Relaxed structures from a DFT study of Y at the coincidence interface of Cu(111) with Al-terminated α-Al2O3(0001)

They can include metastable forms and reference structures, such as a clean host or a free molecule. Learned potentials proposed many of the starting structures, and made any amorphous part.

A slab (Al32Cu94O48Y), relaxed in r2SCAN with the first 29 atoms held:
175
Lattice="8.8491 2.1896 0 -6.3208 6.5688 0 0 0 36.88" pbc="T T F"
O 0.33 1.472 13.375
O -2.054 2.278 13.415
O 4.767 2.576 13.393
O 2.378 3.343 13.393
O -0.175 3.919 13.4
O -2.837 4.761 13.4
O 4.237 5.027 13.393
O -5.208 5.547 13.375
O 1.584 5.838 13.415
O -0.777 6.645 13.4
O -3.318 7.209 13.415
O 1.09 8.306 13.375
Al 1.89 1.812 13.943
Al 6.336 2.918 13.943
Al -1.263 5.108 13.944
Al 3.155 6.215 13.943
Cu -2.489 2.88 16.008
Cu 0.013 2.957 16.011
Cu -3.764 5.079 16.011
Cu 1.28 5.161 16.008
Cu -2.579 7.284 16.008
Cu -0.038 7.289 16.011
Cu 1.235 0.764 16.216
Cu 2.517 2.939 16.158
Cu 5.047 2.898 16.158
Cu 7.571 2.875 16.216
Cu 3.818 5.109 16.158
Cu 2.575 7.307 16.216
Cu -1.263 5.108 16.338
Al -3.159 3.283 6.501
Al 1.266 4.379 6.5
Al -6.319 6.568 6.499
Al -1.895 7.663 6.501
O -1.108 1.204 6.766
O 3.316 2.299 6.766
O 0.777 2.815 6.767
O -1.56 3.643 6.768
O 5.201 3.909 6.766
O -4.268 4.489 6.767
O 2.865 4.737 6.766
O 0.155 5.583 6.768
O -2.383 6.099 6.768
O -4.721 6.926 6.766
O 2.041 7.194 6.766
O -0.297 8.021 6.767
Al 1.898 1.824 7.718
Al 6.322 2.919 7.718
Al -1.263 5.108 7.72
Al 3.162 6.203 7.718
Al -0.631 2.554 7.954
Al 3.794 3.649 7.954
Al -3.791 5.838 7.954
Al 0.633 6.933 7.954
O 2.886 0.793 8.974
O 0.512 1.485 8.972
O 7.309 1.888 8.972
O 4.935 2.58 8.975
O 2.298 3.195 8.975
O -0.276 4.077 8.976
O 6.721 4.29 8.974
O -2.649 4.77 8.976
O 4.149 5.171 8.975
O 1.775 5.863 8.974
O -0.863 6.478 8.976
O 3.562 7.573 8.972
Al -3.159 3.284 9.879
Al 1.265 4.378 9.879
Al -6.319 6.568 9.873
Al -1.894 7.663 9.879
Al 1.899 1.825 10.303
Al 6.321 2.919 10.303
Al -1.263 5.108 10.306
Al 3.162 6.201 10.303
O -0.982 1.035 11.194
O 3.445 2.126 11.204
O 0.86 3.013 11.196
O -1.775 3.619 11.204
O 5.287 4.108 11.203
O -4.139 4.317 11.196
O 2.65 4.712 11.204
O 0.284 5.409 11.204
O -2.297 6.297 11.204
O -4.931 6.902 11.194
O 2.124 7.388 11.194
O -0.51 7.995 11.196
Al -0.633 2.554 12.204
Al 3.794 3.649 12.213
Al -3.79 5.84 12.204
Al 0.634 6.931 12.204
Al -6.319 6.568 12.437
Al 4.433 1.099 12.451
Al 1.266 4.37 12.451
Al 5.682 5.476 12.451
Cu -1.248 2.208 18.144
Cu -3.774 6.537 18.147
Cu 1.236 6.558 18.142
Cu 1.251 2.198 18.187
Cu 3.777 2.174 18.157
Cu 6.315 2.158 18.181
Cu -2.555 4.335 18.185
Cu 0.05 4.362 18.184
Cu 2.534 4.39 18.158
Cu 5.072 4.36 18.159
Cu -1.28 6.604 18.187
Cu 3.818 6.568 18.183
Cu 2.531 8.75 18.233
Cu 0.002 1.449 20.248
Cu 2.525 1.434 20.224
Cu 5.048 1.451 20.24
Cu -1.255 3.635 20.223
Cu 1.281 3.63 20.245
Cu 3.791 3.631 20.217
Cu 6.331 3.629 20.212
Cu -5.048 5.82 20.246
Cu -2.524 5.814 20.23
Cu -0.006 5.821 20.224
Cu 2.525 5.832 20.21
Cu 5.051 5.811 20.239
Cu 1.257 8.005 20.238
Cu 1.266 0.707 22.318
Cu -2.524 2.893 22.275
Cu 0.008 2.897 22.303
Cu 2.531 2.89 22.305
Cu 5.05 2.898 22.287
Cu 7.582 2.893 22.295
Cu -3.791 5.086 22.296
Cu -1.259 5.08 22.302
Cu 1.265 5.09 22.286
Cu 3.781 5.085 22.284
Cu -2.533 7.269 22.299
Cu -0.009 7.27 22.291
Cu 2.523 7.278 22.296
Cu -1.261 2.162 24.344
Cu 6.309 2.157 24.342
Cu -2.527 4.347 24.345
Cu 5.049 4.353 24.329
Cu 3.786 6.545 24.339
Cu 1.271 2.166 24.399
Cu 3.784 2.154 24.369
Cu 0.017 4.349 24.368
Cu 2.518 4.346 24.36
Cu -3.796 6.54 24.393
Cu -1.272 6.527 24.365
Cu 1.247 6.545 24.354
Cu 2.521 8.73 24.372
Cu 0.001 1.427 26.426
Cu 5.047 1.403 26.4
Cu -1.251 3.614 26.391
Cu 3.773 3.604 26.404
Cu 6.326 3.616 26.374
Cu -5.07 5.787 26.434
Cu -2.532 5.778 26.44
Cu -0.013 5.797 26.439
Cu 2.497 5.813 26.375
Cu 5.056 5.813 26.368
Cu 1.242 7.997 26.429
Cu 2.529 1.438 26.5
Cu 1.289 3.612 26.513
Cu 3.78 5.12 28.322
Cu -2.55 2.926 28.393
Cu 5.035 2.871 28.36
Cu 1.24 0.644 28.478
Cu 7.608 2.849 28.484
Cu -0.026 2.871 28.484
Cu -1.262 5.032 28.513
Cu -3.811 5.083 28.527
Cu 1.218 5.119 28.518
Cu -2.498 7.197 28.481
Cu -0.032 7.255 28.524
Cu 2.482 7.264 28.497
Y 2.543 2.875 29.644
Cu -1.394 2.166 30.342
Cu 4.947 4.474 30.343
Cu 6.092 2.32 30.361
Cu 2.817 5.708 30.355

A slab (Al32Cu95O48), relaxed in r2SCAN with the first 29 atoms held:
175
Lattice="8.8491 2.1896 0 -6.3208 6.5688 0 0 0 36.88" pbc="T T F"
O 0.33 1.472 13.375
O -2.054 2.278 13.415
O 4.767 2.576 13.393
O 2.378 3.343 13.393
O -0.175 3.919 13.4
O -2.837 4.761 13.4
O 4.237 5.027 13.393
O -5.208 5.547 13.375
O 1.584 5.838 13.415
O -0.777 6.645 13.4
O -3.318 7.209 13.415
O 1.09 8.306 13.375
Al 1.89 1.812 13.943
Al 6.336 2.918 13.943
Al -1.263 5.108 13.944
Al 3.155 6.215 13.943
Cu -2.489 2.88 16.008
Cu 0.013 2.957 16.011
Cu -3.764 5.079 16.011
Cu 1.28 5.161 16.008
Cu -2.579 7.284 16.008
Cu -0.038 7.289 16.011
Cu 1.235 0.764 16.216
Cu 2.517 2.939 16.158
Cu 5.047 2.898 16.158
Cu 7.571 2.875 16.216
Cu 3.818 5.109 16.158
Cu 2.575 7.307 16.216
Cu -1.263 5.108 16.338
Al -3.159 3.283 6.5
Al 1.266 4.379 6.5
Al -6.319 6.568 6.5
Al -1.895 7.663 6.5
O -1.109 1.205 6.766
O 3.316 2.299 6.766
O 0.777 2.815 6.766
O -1.56 3.643 6.767
O 5.201 3.909 6.766
O -4.268 4.489 6.766
O 2.864 4.737 6.766
O 0.155 5.583 6.767
O -2.383 6.099 6.767
O -4.721 6.927 6.766
O 2.041 7.194 6.766
O -0.297 8.021 6.766
Al 1.898 1.824 7.717
Al 6.322 2.919 7.717
Al -1.263 5.108 7.72
Al 3.162 6.203 7.717
Al -0.631 2.554 7.954
Al 3.794 3.649 7.954
Al -3.791 5.838 7.954
Al 0.633 6.933 7.954
O 2.886 0.793 8.974
O 0.511 1.485 8.972
O 7.309 1.888 8.972
O 4.935 2.58 8.975
O 2.298 3.195 8.975
O -0.276 4.077 8.976
O 6.721 4.29 8.974
O -2.649 4.77 8.976
O 4.149 5.171 8.975
O 1.775 5.863 8.974
O -0.863 6.478 8.976
O 3.561 7.573 8.972
Al -3.159 3.284 9.879
Al 1.265 4.378 9.879
Al -6.319 6.568 9.873
Al -1.894 7.663 9.879
Al 1.899 1.825 10.303
Al 6.32 2.919 10.303
Al -1.263 5.108 10.305
Al 3.162 6.201 10.303
O -0.982 1.035 11.194
O 3.445 2.126 11.203
O 0.86 3.013 11.196
O -1.775 3.618 11.204
O 5.287 4.108 11.203
O -4.139 4.317 11.196
O 2.65 4.712 11.203
O 0.284 5.409 11.204
O -2.297 6.297 11.204
O -4.931 6.902 11.194
O 2.124 7.388 11.194
O -0.51 7.995 11.196
Al -0.633 2.554 12.204
Al 3.794 3.649 12.213
Al -3.79 5.84 12.204
Al 0.634 6.931 12.204
Al -6.319 6.568 12.437
Al 4.433 1.099 12.451
Al 1.267 4.37 12.451
Al 5.683 5.476 12.451
Cu -1.248 2.212 18.143
Cu -3.773 6.541 18.145
Cu 1.237 6.563 18.144
Cu 1.251 2.204 18.185
Cu 3.779 2.18 18.158
Cu 6.317 2.164 18.184
Cu -2.556 4.34 18.184
Cu 0.051 4.369 18.184
Cu 2.535 4.394 18.159
Cu 5.073 4.364 18.16
Cu -6.318 6.565 18.233
Cu -1.279 6.61 18.185
Cu 3.818 6.573 18.183
Cu 2.526 1.443 20.218
Cu 0.002 1.458 20.244
Cu 5.05 1.461 20.241
Cu -1.255 3.646 20.221
Cu 1.281 3.641 20.241
Cu 3.795 3.64 20.219
Cu 6.334 3.639 20.216
Cu -5.046 5.826 20.246
Cu -2.523 5.823 20.228
Cu -0.006 5.831 20.225
Cu 2.527 5.84 20.213
Cu 5.054 5.821 20.24
Cu 1.259 8.014 20.242
Cu 1.267 0.718 22.305
Cu -2.521 2.909 22.282
Cu 0.004 2.912 22.295
Cu 2.533 2.906 22.294
Cu 5.057 2.913 22.289
Cu 7.587 2.907 22.3
Cu -3.788 5.097 22.304
Cu -1.263 5.096 22.305
Cu 1.265 5.104 22.284
Cu 3.788 5.1 22.287
Cu -2.532 7.283 22.294
Cu -0.007 7.285 22.295
Cu 2.527 7.288 22.301
Cu 2.525 4.37 24.348
Cu 5.056 4.372 24.338
Cu -1.261 2.178 24.354
Cu 1.265 2.176 24.364
Cu 3.79 2.173 24.352
Cu 6.315 2.175 24.351
Cu -2.528 4.363 24.368
Cu 0.006 4.366 24.356
Cu -3.796 6.553 24.386
Cu -1.272 6.551 24.368
Cu 1.255 6.559 24.358
Cu 3.79 6.561 24.361
Cu 2.528 8.744 24.373
Cu 0.002 1.447 26.427
Cu 2.531 1.441 26.44
Cu 5.051 1.436 26.409
Cu -1.252 3.626 26.416
Cu 1.272 3.632 26.417
Cu 3.792 3.634 26.392
Cu 6.317 3.631 26.399
Cu -2.528 5.808 26.443
Cu -0.004 5.811 26.423
Cu 2.514 5.828 26.406
Cu 5.05 5.819 26.412
Cu 1.255 8.01 26.422
Cu -5.071 5.814 26.453
Cu -2.527 2.945 28.434
Cu 5.015 2.863 28.428
Cu 3.784 5.131 28.435
Cu 1.269 0.704 28.497
Cu 0.036 2.916 28.51
Cu 2.522 2.87 28.475
Cu 7.627 2.88 28.453
Cu -3.8 5.098 28.49
Cu -1.262 5.077 28.5
Cu 1.244 5.095 28.477
Cu -0.01 7.244 28.477
Cu -2.523 7.255 28.491
Cu 2.507 7.273 28.516
Cu 6.301 2.228 30.34
Cu 2.6 4.357 30.327
Cu -1.357 2.158 30.352
Cu 5.035 4.321 30.357

A slab (Al32Cu94O48Y), relaxed in r2SCAN with the first 29 atoms held:
175
Lattice="8.8491 2.1896 0 -6.3208 6.5688 0 0 0 36.88" pbc="T T F"
O 0.33 1.472 13.375
O -2.054 2.278 13.415
O 4.767 2.576 13.393
O 2.378 3.343 13.393
O -0.175 3.919 13.4
O -2.837 4.761 13.4
O 4.237 5.027 13.393
O -5.208 5.547 13.375
O 1.584 5.838 13.415
O -0.777 6.645 13.4
O -3.318 7.209 13.415
O 1.09 8.306 13.375
Al 1.89 1.812 13.943
Al 6.336 2.918 13.943
Al -1.263 5.108 13.944
Al 3.155 6.215 13.943
Cu -2.489 2.88 16.008
Cu 0.013 2.957 16.011
Cu -3.764 5.079 16.011
Cu 1.28 5.161 16.008
Cu -2.579 7.284 16.008
Cu -0.038 7.289 16.011
Cu 1.235 0.764 16.216
Cu 2.517 2.939 16.158
Cu 5.047 2.898 16.158
Cu 7.571 2.875 16.216
Cu 3.818 5.109 16.158
Cu 2.575 7.307 16.216
Cu -1.263 5.108 16.338
Al -3.159 3.283 6.5
Al 1.266 4.379 6.5
Al -6.319 6.568 6.5
Al -1.895 7.663 6.5
O -1.109 1.205 6.765
O 3.316 2.299 6.766
O 0.777 2.816 6.766
O -1.56 3.643 6.767
O 5.201 3.909 6.766
O -4.268 4.489 6.766
O 2.865 4.737 6.766
O 0.155 5.583 6.767
O -2.383 6.099 6.767
O -4.72 6.927 6.765
O 2.041 7.194 6.765
O -0.297 8.021 6.766
Al 1.898 1.824 7.717
Al 6.322 2.919 7.717
Al -1.263 5.108 7.719
Al 3.162 6.203 7.717
Al -0.631 2.554 7.954
Al 3.794 3.649 7.954
Al -3.791 5.838 7.954
Al 0.633 6.933 7.954
O 2.886 0.793 8.974
O 0.511 1.485 8.971
O 7.309 1.888 8.971
O 4.935 2.58 8.975
O 2.298 3.195 8.975
O -0.277 4.077 8.976
O 6.721 4.29 8.974
O -2.649 4.77 8.976
O 4.149 5.171 8.974
O 1.775 5.863 8.974
O -0.862 6.478 8.976
O 3.562 7.573 8.971
Al -3.159 3.284 9.879
Al 1.265 4.378 9.878
Al -6.319 6.568 9.872
Al -1.894 7.663 9.878
Al 1.899 1.825 10.303
Al 6.321 2.919 10.303
Al -1.263 5.108 10.305
Al 3.162 6.201 10.303
O -0.982 1.035 11.194
O 3.445 2.126 11.203
O 0.86 3.013 11.196
O -1.775 3.619 11.204
O 5.287 4.108 11.203
O -4.139 4.317 11.195
O 2.65 4.712 11.203
O 0.284 5.409 11.204
O -2.296 6.297 11.204
O -4.931 6.902 11.194
O 2.124 7.388 11.194
O -0.51 7.995 11.196
Al -0.633 2.554 12.204
Al 3.794 3.649 12.213
Al -3.79 5.84 12.204
Al 0.634 6.931 12.204
Al -6.319 6.568 12.437
Al 4.433 1.099 12.451
Al 1.267 4.37 12.451
Al 5.683 5.476 12.451
Cu -1.248 2.211 18.144
Cu -3.775 6.54 18.145
Cu 1.237 6.561 18.142
Cu 1.25 2.201 18.185
Cu 3.778 2.178 18.158
Cu 6.315 2.162 18.184
Cu -2.558 4.337 18.183
Cu 0.049 4.366 18.183
Cu 2.533 4.391 18.159
Cu 5.072 4.363 18.16
Cu -1.28 6.607 18.185
Cu 3.817 6.571 18.185
Cu 2.529 8.754 18.235
Cu 2.523 1.44 20.219
Cu 0.001 1.455 20.248
Cu 5.046 1.456 20.241
Cu -1.259 3.642 20.223
Cu 1.277 3.638 20.242
Cu 3.792 3.637 20.219
Cu 6.333 3.635 20.213
Cu -5.049 5.825 20.248
Cu -2.525 5.819 20.227
Cu -0.007 5.827 20.223
Cu 2.523 5.836 20.214
Cu 5.051 5.818 20.241
Cu 1.256 8.009 20.242
Cu 1.265 0.714 22.314
Cu -2.525 2.901 22.281
Cu 0.003 2.908 22.299
Cu 2.529 2.902 22.296
Cu 5.053 2.908 22.284
Cu 7.586 2.899 22.298
Cu -3.791 5.094 22.302
Cu -1.265 5.09 22.303
Cu 1.26 5.098 22.288
Cu 3.782 5.099 22.287
Cu -2.537 7.277 22.294
Cu -0.012 7.277 22.293
Cu 2.525 7.284 22.302
Cu -1.26 2.166 24.349
Cu 6.313 2.166 24.338
Cu 2.522 4.367 24.35
Cu 5.047 4.366 24.329
Cu 1.264 2.17 24.377
Cu 3.782 2.164 24.35
Cu -2.534 4.354 24.357
Cu 0.002 4.36 24.368
Cu -3.803 6.547 24.394
Cu -1.281 6.54 24.367
Cu 1.25 6.552 24.356
Cu 3.788 6.562 24.367
Cu 2.532 8.737 24.383
Cu 0.023 1.432 26.444
Cu 5.049 1.428 26.393
Cu -1.277 3.618 26.404
Cu 1.277 3.63 26.425
Cu 3.785 3.622 26.382
Cu 6.311 3.63 26.367
Cu -2.55 5.796 26.438
Cu -0.011 5.815 26.434
Cu 2.516 5.826 26.404
Cu 5.049 5.806 26.405
Cu 1.252 8.003 26.41
Cu 2.513 1.425 26.471
Cu -5.068 5.83 26.518
Cu -0.009 2.932 28.431
Cu 5.057 2.896 28.381
Cu 7.599 2.901 28.399
Cu 3.758 5.08 28.412
Cu -2.481 2.872 28.487
Cu 2.507 2.925 28.489
Cu -3.751 5.019 28.51
Cu -1.265 5.074 28.477
Cu 1.236 5.065 28.493
Cu -2.514 7.216 28.457
Cu -0.012 7.25 28.505
Cu 2.439 7.243 28.499
Y 1.241 0.688 29.654
Cu 3.911 2.143 30.326
Cu 6.385 2.327 30.331
Cu 3.738 6.451 30.346
Cu 4.98 4.336 30.37

A slab (Al32Cu94O48Y), relaxed in r2SCAN with the first 29 atoms held:
175
Lattice="8.8491 2.1896 0 -6.3208 6.5688 0 0 0 36.88" pbc="T T F"
O 0.33 1.472 13.375
O -2.054 2.278 13.415
O 4.767 2.576 13.393
O 2.378 3.343 13.393
O -0.175 3.919 13.4
O -2.837 4.761 13.4
O 4.237 5.027 13.393
O -5.208 5.547 13.375
O 1.584 5.838 13.415
O -0.777 6.645 13.4
O -3.318 7.209 13.415
O 1.09 8.306 13.375
Al 1.89 1.812 13.943
Al 6.336 2.918 13.943
Al -1.263 5.108 13.944
Al 3.155 6.215 13.943
Cu -2.489 2.88 16.008
Cu 0.013 2.957 16.011
Cu -3.764 5.079 16.011
Cu 1.28 5.161 16.008
Cu -2.579 7.284 16.008
Cu -0.038 7.289 16.011
Cu 1.235 0.764 16.216
Cu 2.517 2.939 16.158
Cu 5.047 2.898 16.158
Cu 7.571 2.875 16.216
Cu 3.818 5.109 16.158
Cu 2.575 7.307 16.216
Cu -1.263 5.108 16.338
Al -3.159 3.283 6.5
Al 1.266 4.379 6.5
Al -6.319 6.568 6.5
Al -1.895 7.663 6.5
O -1.108 1.205 6.766
O 3.316 2.299 6.766
O 0.777 2.815 6.766
O -1.56 3.643 6.767
O 5.201 3.909 6.766
O -4.268 4.488 6.766
O 2.864 4.737 6.766
O 0.155 5.583 6.767
O -2.383 6.099 6.767
O -4.721 6.927 6.766
O 2.041 7.194 6.766
O -0.297 8.021 6.766
Al 1.898 1.824 7.718
Al 6.322 2.919 7.718
Al -1.263 5.108 7.72
Al 3.162 6.203 7.717
Al -0.631 2.554 7.954
Al 3.794 3.649 7.954
Al -3.791 5.838 7.954
Al 0.633 6.933 7.954
O 2.886 0.793 8.974
O 0.511 1.485 8.972
O 7.309 1.888 8.972
O 4.935 2.58 8.975
O 2.298 3.195 8.975
O -0.276 4.077 8.976
O 6.721 4.29 8.974
O -2.649 4.77 8.976
O 4.149 5.171 8.975
O 1.775 5.863 8.974
O -0.863 6.478 8.976
O 3.562 7.573 8.972
Al -3.159 3.284 9.879
Al 1.265 4.378 9.879
Al -6.319 6.568 9.873
Al -1.894 7.663 9.879
Al 1.899 1.825 10.303
Al 6.321 2.919 10.303
Al -1.263 5.108 10.305
Al 3.162 6.201 10.303
O -0.982 1.035 11.194
O 3.445 2.126 11.203
O 0.86 3.013 11.196
O -1.775 3.619 11.204
O 5.287 4.108 11.203
O -4.139 4.317 11.196
O 2.65 4.712 11.203
O 0.284 5.409 11.204
O -2.297 6.297 11.204
O -4.931 6.902 11.194
O 2.124 7.388 11.194
O -0.51 7.995 11.196
Al -0.633 2.554 12.204
Al 3.794 3.649 12.213
Al -3.79 5.84 12.204
Al 0.635 6.931 12.204
Al -6.319 6.568 12.437
Al 4.432 1.099 12.451
Al 1.267 4.37 12.451
Al 5.683 5.476 12.451
Cu -1.25 2.212 18.143
Cu -3.774 6.538 18.142
Cu 1.235 6.561 18.143
Cu 1.248 2.201 18.186
Cu 3.777 2.178 18.157
Cu 6.316 2.161 18.185
Cu -2.558 4.338 18.185
Cu 0.047 4.367 18.185
Cu 2.532 4.392 18.157
Cu 5.071 4.362 18.158
Cu -1.279 6.607 18.187
Cu 3.816 6.571 18.185
Cu 2.529 8.753 18.233
Cu 2.524 1.438 20.213
Cu -0.003 1.456 20.245
Cu 5.046 1.459 20.242
Cu -1.262 3.642 20.226
Cu 1.278 3.639 20.242
Cu 3.792 3.637 20.22
Cu 6.33 3.638 20.214
Cu -5.049 5.824 20.244
Cu -2.526 5.822 20.226
Cu -0.007 5.826 20.227
Cu 2.522 5.834 20.214
Cu 5.05 5.814 20.241
Cu 1.257 8.01 20.243
Cu 1.262 0.714 22.298
Cu -2.529 2.901 22.294
Cu -0.003 2.911 22.293
Cu 2.53 2.898 22.291
Cu 5.054 2.91 22.292
Cu 7.579 2.905 22.299
Cu -3.791 5.089 22.294
Cu -1.268 5.092 22.307
Cu 1.26 5.098 22.295
Cu 3.782 5.092 22.291
Cu -2.536 7.279 22.295
Cu -0.011 7.279 22.294
Cu 2.524 7.281 22.298
Cu -1.263 2.176 24.363
Cu 1.254 2.172 24.353
Cu 3.79 2.172 24.355
Cu 6.314 2.166 24.352
Cu -2.531 4.356 24.37
Cu -0.006 4.365 24.371
Cu 2.521 4.354 24.357
Cu 5.044 4.364 24.356
Cu -3.8 6.539 24.364
Cu -1.278 6.546 24.372
Cu 1.249 6.554 24.364
Cu 3.789 6.552 24.354
Cu 2.52 8.739 24.355
Cu -0.007 1.421 26.425
Cu 2.512 1.437 26.394
Cu 5.057 1.436 26.414
Cu -1.256 3.643 26.449
Cu 1.254 3.615 26.415
Cu 3.783 3.623 26.44
Cu 6.313 3.615 26.393
Cu -5.079 5.819 26.426
Cu -2.529 5.789 26.447
Cu -0.034 5.818 26.448
Cu 2.526 5.818 26.395
Cu 5.042 5.819 26.415
Cu 1.267 8.011 26.427
Cu -2.534 2.915 28.393
Cu 1.231 5.07 28.393
Cu -2.517 7.253 28.392
Cu 1.262 0.678 28.515
Cu 0.003 2.833 28.478
Cu 5.049 2.836 28.492
Cu 2.472 2.915 28.495
Cu 7.592 2.907 28.516
Cu -3.857 5.097 28.478
Cu 3.83 5.104 28.494
Cu 0.034 7.309 28.477
Cu 2.496 7.271 28.518
Y -1.274 5.081 29.578
Cu 2.776 1.391 30.335
Cu 6.21 3.861 30.334
Cu 2.363 5.592 30.335
Cu 3.786 3.611 30.435

A slab (Al32Cu95O48Y), relaxed in r2SCAN with the first 29 atoms held:
176
Lattice="8.8491 2.1896 0 -6.3208 6.5688 0 0 0 36.88" pbc="T T F"
O 0.33 1.472 13.375
O -2.054 2.278 13.415
O 4.767 2.576 13.393
O 2.378 3.343 13.393
O -0.175 3.919 13.4
O -2.837 4.761 13.4
O 4.237 5.027 13.393
O -5.208 5.547 13.375
O 1.584 5.838 13.415
O -0.777 6.645 13.4
O -3.318 7.209 13.415
O 1.09 8.306 13.375
Al 1.89 1.812 13.943
Al 6.336 2.918 13.943
Al -1.263 5.108 13.944
Al 3.155 6.215 13.943
Cu -2.489 2.88 16.008
Cu 0.013 2.957 16.011
Cu -3.764 5.079 16.011
Cu 1.28 5.161 16.008
Cu -2.579 7.284 16.008
Cu -0.038 7.289 16.011
Cu 1.235 0.764 16.216
Cu 2.517 2.939 16.158
Cu 5.047 2.898 16.158
Cu 7.571 2.875 16.216
Cu 3.818 5.109 16.158
Cu 2.575 7.307 16.216
Cu -1.263 5.108 16.338
Al -3.159 3.283 6.499
Al 1.266 4.379 6.499
Al -6.319 6.568 6.501
Al -1.895 7.663 6.499
O -1.109 1.205 6.765
O 3.316 2.299 6.766
O 0.777 2.816 6.766
O -1.56 3.643 6.767
O 5.201 3.909 6.766
O -4.268 4.488 6.766
O 2.864 4.737 6.766
O 0.155 5.583 6.767
O -2.383 6.099 6.767
O -4.72 6.927 6.765
O 2.041 7.194 6.765
O -0.297 8.021 6.766
Al 1.898 1.824 7.717
Al 6.322 2.919 7.717
Al -1.263 5.108 7.719
Al 3.162 6.203 7.717
Al -0.631 2.554 7.954
Al 3.794 3.649 7.954
Al -3.791 5.838 7.954
Al 0.633 6.933 7.954
O 2.886 0.793 8.974
O 0.511 1.485 8.971
O 7.309 1.888 8.971
O 4.935 2.58 8.975
O 2.298 3.195 8.974
O -0.277 4.077 8.975
O 6.721 4.29 8.973
O -2.649 4.77 8.976
O 4.149 5.171 8.974
O 1.775 5.863 8.973
O -0.863 6.478 8.975
O 3.561 7.573 8.971
Al -3.159 3.284 9.878
Al 1.265 4.378 9.878
Al -6.319 6.568 9.872
Al -1.894 7.663 9.878
Al 1.899 1.825 10.302
Al 6.321 2.919 10.303
Al -1.263 5.108 10.305
Al 3.162 6.201 10.303
O -0.982 1.035 11.193
O 3.445 2.126 11.203
O 0.86 3.013 11.195
O -1.775 3.619 11.204
O 5.287 4.108 11.203
O -4.139 4.317 11.195
O 2.65 4.712 11.203
O 0.284 5.409 11.204
O -2.297 6.297 11.204
O -4.931 6.902 11.193
O 2.124 7.388 11.193
O -0.51 7.995 11.196
Al -0.633 2.554 12.204
Al 3.794 3.649 12.213
Al -3.79 5.84 12.204
Al 0.635 6.931 12.204
Al -6.319 6.568 12.437
Al 4.432 1.099 12.451
Al 1.266 4.37 12.451
Al 5.683 5.476 12.451
Cu -1.25 2.214 18.144
Cu -3.774 6.537 18.143
Cu 1.234 6.561 18.143
Cu 1.249 2.202 18.185
Cu 3.776 2.178 18.158
Cu 6.314 2.162 18.184
Cu -2.558 4.338 18.186
Cu 0.047 4.367 18.186
Cu 2.532 4.392 18.158
Cu 5.071 4.362 18.159
Cu -1.28 6.607 18.188
Cu 3.815 6.568 18.185
Cu 2.529 8.754 18.232
Cu 2.523 1.437 20.213
Cu -0.002 1.457 20.243
Cu 5.047 1.459 20.242
Cu -1.262 3.645 20.23
Cu 1.276 3.639 20.243
Cu 3.791 3.637 20.218
Cu 6.331 3.639 20.213
Cu -5.05 5.823 20.243
Cu -2.526 5.82 20.23
Cu -0.009 5.827 20.231
Cu 2.52 5.836 20.214
Cu 5.05 5.815 20.242
Cu 1.256 8.012 20.241
Cu 1.261 0.714 22.299
Cu -2.529 2.905 22.293
Cu -0.003 2.911 22.298
Cu 2.529 2.895 22.287
Cu 5.056 2.913 22.287
Cu 7.581 2.906 22.298
Cu -3.793 5.089 22.298
Cu -1.269 5.093 22.318
Cu 1.256 5.098 22.294
Cu 3.777 5.093 22.286
Cu -2.535 7.278 22.294
Cu -0.011 7.282 22.297
Cu 2.521 7.283 22.298
Cu 3.798 2.169 24.344
Cu 2.513 4.346 24.345
Cu 5.04 4.372 24.345
Cu -1.268 2.176 24.363
Cu 1.258 2.172 24.356
Cu 6.31 2.171 24.354
Cu -2.537 4.356 24.381
Cu -0.007 4.362 24.382
Cu -3.799 6.541 24.363
Cu -1.276 6.549 24.382
Cu 3.784 6.546 24.355
Cu 1.247 6.551 24.363
Cu 2.519 8.739 24.359
Cu -0.004 1.44 26.415
Cu 2.538 1.44 26.386
Cu 5.056 1.429 26.44
Cu -1.269 3.621 26.449
Cu 1.244 3.619 26.441
Cu 3.781 3.624 26.396
Cu 6.293 3.639 26.387
Cu -5.067 5.806 26.412
Cu -2.545 5.81 26.449
Cu 2.511 5.793 26.386
Cu 5.045 5.825 26.441
Cu 1.247 8.007 26.414
Cu -0.009 5.821 26.451
Cu 1.272 0.7 28.433
Cu 2.496 2.921 28.448
Cu 5.025 2.854 28.448
Cu 7.561 2.906 28.432
Cu 3.82 5.078 28.447
Cu 2.509 7.25 28.431
Cu -2.527 2.92 28.494
Cu -1.275 5.078 28.483
Cu 1.22 5.074 28.498
Cu -2.519 7.24 28.495
Cu -0.017 2.868 28.555
Cu -3.819 5.093 28.555
Cu 0.009 7.274 28.555
Cu 2.476 1.508 30.359
Cu 6.257 3.543 30.358
Cu 3.779 3.618 30.414
Cu 2.615 5.808 30.36
Y 2.516 8.728 30.739
